DFT results

Q: What does r2SCAN+U give for a (011)-oriented Ni₁₁Zn₂O₁₃ surface (Immm, No. 71) (remark: may be polar)?
A: The surface energy γ is 1.4 J m-2.

Q: What does r2SCANh give for Al₂Te₄O₁₁ (P2₁, No. 4) (no spin)?
A: The calculated band gap is 4.0 eV.

Task: estimate the r²SCAN result for Ni₆WTi (P4/mmm, No. 123).
Answer: bulk modulus 232 GPa

Q: What does r²SCAN give for Ga₂TiMg (P4/mmm, No. 123)?
A: The density ρ is 5.27 g cm⁻³, the E_compound − E_competing phases is 90 meV atom⁻¹, the cohesive energy is 3.30 eV per atom and the electronic density of states at the Fermi level N(E_F) is 0.43 per eV per atom.